MACE-MPA-0 (machine-learned potential) run on AuInS2 in C2/m, #12 finished: average volume per atom = 21 A^3/atom
PET-OMat-S (machine-learned potential) run on AgTa2Sb3 in P-4m2, #115 finished: compression modulus = 119 GPa
PBE run on Cs4ZrSnI12 in R-3m, #166, biaxially strained by +0.75% in the (11-20) plane finished: unit-cell parameter c = 41.90 Å, calculated density = 4.275 g/cm³, average nearest-neighbour interatomic distance = 3.196 Å, smallest first-neighbour distance of tin = 2.910 Å, maximum first-shell Sn–neighbour separation r_max = 2.914 Å, ε_⊥ (normal to the (11-20) plane) = -0.487 %
PBEsol run on ZrO2 in P42/nmc, +2% uniaxial strain along [110], other dimensions held finished: wavenumber of the lowest-lying optical phonon at the Brillouin zone centre (negative if imaginary) = 83.92 1/cm, average ε_∞ = 5.602, static refractive index n(0) averaged over directions = 2.367; vs measured: ZrO2 (tetragonal, P42/nmc): refractive index 2.05 (film, visible region, approximate); unstrained ZrO2 (tetragonal, P42/nmc): electronic permittivity 4.9 (average over directions)